Q: What does DFT (r2SCAN) give for a fluorine dopant on an oxygen site (next to 3 Sc and 1 Zn) in ScZnGaO<sub>4</sub> [No. 160] (1 in 16)?
A: The lattice constant a is 3.304 Å, the lattice constant c is 25.78 Å, the mean distance from the doped site to its 4 nearest neighbours is 2.273 Å and the change in volume per atom is 2.266 %.

Task: estimate the DFT (r2SCAN) result for a lanthanum dopant on a magnesium site (site 2 of 2) in Mg<sub>3</sub>Zn<sub>4</sub>O<sub>7</sub> [No. 44] (1 in 6).
Answer: lattice constant a 3.304 Å, lattice constant b 23.17 Å, lattice constant c 4.563 Å, mean distance from the doped site to its 4 nearest neighbours 2.283 Å and change in volume per atom 5.681 %

Q: What does DFT (r2SCAN) give for a silicon dopant on a tin site in Ca<sub>3</sub>Pd<sub>4</sub>Sn<sub>2</sub> [No. 12] (1 in 8)?
A: The lattice constant a is 10.39 Å, the lattice constant b is 4.488 Å, the lattice constant c is 8.744 Å, the mean distance from the doped site to its 5 nearest neighbours is 2.497 Å and the change in volume per atom is -1.171 %.

Task: estimate the DFT (r2SCAN) result for a lutetium dopant on a scandium site (next to 5 As and 1 Te) in Sc<sub>4</sub>As<sub>3</sub>Te [No. 65] (1 in 16).
Answer: lattice constant a 7.924 Å, lattice constant b 11.18 Å, lattice constant c 3.940 Å, mean distance from the doped site to its 6 nearest neighbours 2.834 Å and change in volume per atom 0.691 %

Q: What does DFT (r2SCAN) give for N substituting for O (site 1 of 8) in Mg3ZnO4 [R3m] (4.17% N)?
A: The lattice constant a is 2.966 Å, the lattice constant c is 59.62 Å, the mean distance from the doped site to its 6 nearest neighbours is 2.104 Å and the change in volume per atom is 0.098 %.

Task: estimate the DFT (r2SCAN) result for KFeCr<sub>2</sub>O<sub>8</sub> [No. 12] (remark: not the ground state).
Answer: lattice constant a 8.631 Å, lattice constant b 5.486 Å and lattice constant c 7.670 Å

Task: estimate the DFT (r2SCAN) result for a fluorine dopant on a carbon site (site 2 of 2) in Ta<sub>4</sub>AlC<sub>3</sub> [No. 194] (4.17% F).
Answer: lattice constant a 3.119 Å, lattice constant c 24.37 Å, mean distance from the doped site to its 6 nearest neighbours 2.430 Å and change in volume per atom 0.505 %

Task: estimate the DFT (r2SCAN) result for Hf<sub>3</sub>Ir<sub>2</sub>CuAl<sub>3</sub> [No. 189].
Answer: lattice constant a 7.162 Å, lattice constant c 3.376 Å, density 11.79 g/cm³, mean distance to the nearest neighbour 2.630 Å and shortest distance between two atoms 2.495 Å

Task: estimate the DFT (r2SCAN) result for Co<sub>5</sub>Pd<sub>3</sub> [No. 160].
Answer: lattice constant a 2.624 Å, lattice constant c 50.62 Å, density 10.13 g/cm³, mean distance to the nearest neighbour 2.536 Å and shortest distance between two atoms 2.449 Å

Task: estimate the DFT (r2SCAN) result for Pt4AuCu [P4/mmm].
Answer: lattice constant a 2.771 Å and lattice constant c 11.75 Å

Q: What does DFT (r2SCAN) give for TaNb<sub>2</sub>Al<sub>9</sub> [No. 12]?
A: The lattice constant a is 9.365 Å, the lattice constant b is 3.831 Å, the lattice constant c is 11.48 Å, the density is 5.380 g/cm³, the mean distance to the nearest neighbour is 2.708 Å and the β of the conventional cell is 114.0 °.

Q: What does DFT (r2SCAN) give for a silver dopant on a palladium site in PdNi<sub>4</sub>Cu<sub>3</sub> [No. 13] (1 in 4)?
A: The lattice constant a is 4.357 Å, the lattice constant b is 5.145 Å, the lattice constant c is 8.383 Å, the mean distance from the doped site to its 12 nearest neighbours is 2.580 Å and the change in volume per atom is 0.470 %.

Task: estimate the hybrid DFT (HSE06) result for a nitrogen dopant on an oxygen site (site 1 of 3) in silicon(IV) oxide [No. 141] (3.12% N).
Answer: lattice constant a 7.104 Å, lattice constant c 17.65 Å, mean distance from the doped site to its 2 nearest neighbours 1.694 Å and change in volume per atom -1.055 %

Task: estimate the DFT (r2SCAN) result for Pd<sub>3</sub>Hg<sub>4</sub> [No. 71].
Answer: lattice constant a 3.044 Å, lattice constant b 3.723 Å, lattice constant c 22.93 Å, density 14.34 g/cm³, mean distance to the nearest neighbour 2.866 Å and mean distance from Hg to its 12 nearest neighbours 3.015 Å

Q: What does DFT (r2SCAN) give for Pd substituting for Au (12-fold site) in Au4AgCu2 [Pbam] (1 in 16)?
A: The lattice constant a is 5.363 Å, the lattice constant b is 10.28 Å, the lattice constant c is 4.188 Å, the mean distance from the doped site to its 12 nearest neighbours is 2.827 Å and the change in volume per atom is -0.679 %.

Task: estimate the DFT (r2SCAN) result for a germanium dopant on a cobalt site in B2 cobalt monoaluminide [No. 221] (1 in 16).
Answer: lattice constant a 2.852 Å, mean distance from the doped site to its 8 nearest neighbours 2.580 Å and change in volume per atom 3.301 %

Q: What does DFT (r2SCAN) give for Si substituting for P (site 1 of 3) in Ga4Al2P3As3 [Pm] (1 in 6)?
A: The lattice constant a is 6.779 Å, the lattice constant b is 3.953 Å, the lattice constant c is 9.728 Å, the mean distance from the doped site to its 4 nearest neighbours is 2.404 Å and the change in volume per atom is 0.887 %.

Task: estimate the DFT (r2SCAN) result for an antimony dopant on a silicon site (12-fold site) in C49 titanium disilicide [No. 63] (1 in 36).
Answer: lattice constant a 3.542 Å, lattice constant b 13.61 Å, lattice constant c 3.580 Å, mean distance from the doped site to its 12 nearest neighbours 2.859 Å and change in volume per atom 1.558 %

Q: What does DFT (r2SCAN) give for a zirconium dopant on a niobium site in Hf<sub>2</sub>NbSb [No. 123] (1 in 8)?
A: The lattice constant a is 3.646 Å, the lattice constant c is 6.258 Å, the mean distance from the doped site to its 10 nearest neighbours is 3.062 Å and the change in volume per atom is 0.782 %.

Task: estimate the DFT (r2SCAN) result for an indium dopant on a niobium site (site 1 of 2) in Nb<sub>2</sub>W<sub>3</sub>Si<sub>3</sub>C<sub>8</sub> [No. 156] (25% In).
Answer: lattice constant a 3.183 Å, lattice constant c 22.50 Å, mean distance from the doped site to its 4 nearest neighbours 2.188 Å and change in volume per atom 0.832 %

Task: estimate the DFT (r2SCAN) result for lithium metagallate [No. 122].
Answer: lattice constant a 4.450 Å and lattice constant c 8.656 Å

Q: What does DFT (r2SCAN) give for CaRh<sub>3</sub>Sn<sub>2</sub> [No. 183]?
A: The lattice constant a is 5.782 Å and the lattice constant c is 4.125 Å.

Task: estimate the DFT (r2SCAN) result for LaScB2O6 [R-3].
Answer: lattice constant a 4.978 Å and lattice constant c 16.52 Å

Q: What does DFT (r2SCAN) give for an aluminum dopant on a germanium site in Sr<sub>3</sub>GeO<sub>5</sub> [No. 215] (1 in 4)?
A: The lattice constant a is 5.290 Å, the mean distance from the doped site to its 4 nearest neighbours is 1.769 Å and the change in volume per atom is -0.756 %.

Q: What does DFT (r2SCAN) give for a sulfur dopant on an arsenic site in In<sub>2</sub>AlN<sub>2</sub>As [No. 156] (1 in 4)?
A: The lattice constant a is 3.671 Å, the lattice constant c is 9.040 Å, the mean distance from the doped site to its 4 nearest neighbours is 2.445 Å and the change in volume per atom is -0.273 %.

Q: What does DFT-PBEsol give for Pb substituting for Mn in MnCo2Al [Fm-3m] (1 in 8)?
A: The lattice constant a is 5.684 Å, the mean distance from the doped site to its 8 nearest neighbours is 2.545 Å and the change in volume per atom is 3.194 %.

Task: estimate the DFT (r2SCAN) result for a silicon dopant on a gallium site in PtAuGa<sub>2</sub> [No. 164] (16.7% Si).
Answer: lattice constant a 3.896 Å, lattice constant c 5.380 Å, mean distance from the doped site to its 6 nearest neighbours 2.541 Å and change in volume per atom -1.133 %

Task: estimate the DFT (r2SCAN) result for AgAl<sub>4</sub> [No. 139].
Answer: lattice constant a 2.868 Å, lattice constant c 19.60 Å, density 4.447 g/cm³, mean distance to the nearest neighbour 2.813 Å and shortest distance between two atoms 2.802 Å

Q: What does r2SCAN+D3(BJ) give for PtTa<sub>2</sub>S<sub>6</sub> [No. 12]?
A: The lattice constant a is 11.88 Å, the lattice constant b is 3.272 Å, the lattice constant c is 9.944 Å, the density is 7.151 g/cm³, the mean distance to the nearest neighbour is 2.397 Å and the β of the conventional cell is 115.8 °.

Q: What does hybrid DFT (HSE06) give for ordered In<sub>0.8</sub>Al<sub>0.2</sub>P<sub>0.4</sub>As<sub>0.6</sub> [No. 8]?
A: The lattice constant a is 21.79 Å, the lattice constant b is 4.199 Å, the lattice constant c is 5.932 Å, the density is 4.913 g/cm³, the mean distance to the nearest neighbour is 2.517 Å and the β of the conventional cell is 105.7 °.

Task: estimate the hybrid DFT (HSE06) result for a selenium dopant on a nitrogen site (4-fold site) in K<sub>2</sub>BC<sub>3</sub>N<sub>3</sub> [No. 43] (1 in 12).
Answer: lattice constant a 11.03 Å, lattice constant b 13.64 Å, lattice constant c 9.186 Å, mean distance from the doped site to its nearest neighbour 1.766 Å and change in volume per atom 4.833 %

Q: What does DFT (r2SCAN) give for a zinc dopant on a magnesium site in Mg<sub>2</sub>Rh<sub>5</sub>B<sub>2</sub>Ge [No. 127] (25% Zn)?
A: The lattice constant a is 9.319 Å, the lattice constant c is 2.898 Å, the mean distance from the doped site to its 15 nearest neighbours is 2.804 Å and the change in volume per atom is -0.615 %.